Simulation summary

* orthorhombic AlKSiTe4 [No. 23]: r2SCAN+rVV10 density 4.07 g/cm³, energy above competing phases -14 meV/atom, cohesive energy 3.38 eV/atom
* ZrCoH6 [F-43m]: r2SCAN net magnetic moment 0.00 μB/atom